DFT results

rev-vdW-DF2 gives the (110) surface of chalcopyrite ZnSnP2 (I-42d) (6.0 Å film) (remark: doubtful: the gap is so narrow that the bands may be crossed or inverted) a computed E$_{g}$ (direct) of 0.537 eV. Measurements on bulk ZnSnP2 (I-42d) find a band gap of 1.66 eV (298 K, direct). PBEsol gives the (010) surface of Al5InP6 (Cm) (11.7 Å film) a surface energy per unit area of 0.99 J/m^2. PBEsol gives a neutral Al vacancy (site 4 of 4) in Ga2Al4PAs5 (Cm) (36-atom cell, from the pure elements) an E$_{form}$ of 3.85 eV. PET-MAD-S 1.6+D3(BJ) (machine-learned potential) predicts that the (11$\bar{2}$0) surface plane of trigonal MgZnO$_{2}$ (P3m1) (9.9 Å thick film) has a surface energy per unit area of 1.56 J/m^2. r²SCAN gives the (100) surface of TaWN2 (Imm2) (5.8 Å film) a surface energy per unit area of 2.57 J/m^2. r²SCAN gives Cs2NbSbW2O12 (C2/m) (remark: doubtful: the cell and its end members may not have kept one structure) a mixing energy relative to CsSbWO$_{6}$ and CsNbWO$_{6}$ in the Imma structure of -3.247 meV atom⁻¹. LDA predicts that the (010) surface of Ta2AsP (Imm2) (6.8 Å film) has a work function φ of 4.83 eV. PBE gives the (010) surface plane of orthorhombic NbVP$_{2}$ (Imm2) (4.9 Å thick film) a density of states within about 0.2 eV of the Fermi energy of 0.963 states/eV per atom.